Calculated properties

Task: estimate the PBE0-D3(BJ) result for gaseous [MgBr2]2.
Answer: min. d(Mg-Br) (central atom–ligand) 2.323 Å, longest magnesium-bromine distance from centre to ligand 2.501 Å, IAO charge on the central Mg 1.50 e, QTAIM atomic charge q(Mg) at the central atom 1.68 e and M···M distance (M = central atom) 3.341 Å